First-principles data

GW (G0W0@r2SCAN) gives In2SnTe [I-42d] (start: r²SCAN) a calculated electronic band gap of 0.45 eV. DFT-HSE06 gives CrN2 (chromium dinitride) [P63/mmc] a calculated electronic band gap of 0.72 eV. DFT-r2SCAN gives ZnSnAsP [I212121] a calculated electronic band gap of 0.76 eV. DFT-HSE06 gives high-temperature La2WO6 a calculated electronic band gap of 4.36 eV. DFT-HSE06 gives SrCa3Ti4O12 [Pm] a calculated electronic band gap of 3.90 eV. DFT-HSE06 gives CuMg2InSe4 [I-42m] a calculated electronic band gap of 1.90 eV. DFT-HSE06 gives Ca2MgAl2Si3O12 [P-1] a calculated electronic band gap of 6.91 eV. DFT-HSE06 predicts that InSbSe4 [P2/m] has a calculated electronic band gap of 0.10 eV. PBE0 predicts that BiAl(BO3)2 [C2] has a calculated electronic band gap of 6.37 eV. DFT-r2SCAN predicts that Ti4AlBN2 [P63/mmc] has a calculated electronic band gap of 0.00 eV. DFT-HSE06 predicts that double perovskite barium lutetium tantalate has a calculated electronic band gap of 5.05 eV. DFT-HSE06 gives BaLaMgRuO6 [Cm] a calculated electronic band gap of 2.49 eV. GW (G0W0@r2SCAN) gives MgZn4Te5 [P3m1] (start: r²SCAN) a calculated electronic band gap of 2.49 eV. HSE06+D3 gives GaAlAsP [R3m] a calculated electronic band gap of 2.05 eV. DFT-HSE06 predicts that Cd6PtO8 [Fm-3m] has a calculated electronic band gap of 1.14 eV. DD-RSH-CAM with spin-orbit coupling gives Y2BeO4 [Pnma] a calculated electronic band gap of 7.36 eV. DFT-HSE06 predicts that ordered Mg0.5Hg0.5Se [Pmn21] has a calculated electronic band gap of 1.29 eV. HSE06+D3 predicts that K2PtO2 [Immm] has a calculated electronic band gap of 2.90 eV. DFT-r2SCAN gives LiGeTe2 [P-1] a calculated electronic band gap of 0.69 eV. DD-r2SCANH with spin-orbit coupling predicts that wurtsalt ZnZrN2 [P3m1] has a calculated electronic band gap of 3.33 eV. DFT-HSE06 predicts that Ag2CrCl6 [P-1] has a calculated electronic band gap of 0.09 eV. DFT-HSE06 predicts that double perovskite Ba2YSbO6 has a calculated electronic band gap of 5.69 eV. HSEsol gives Cu2CdSnTe2Se2 [Fmm2] a calculated electronic band gap of 0.51 eV. DFT-HSE06 predicts that GeS2F12 [Pnnm] has a calculated electronic band gap of 7.25 eV.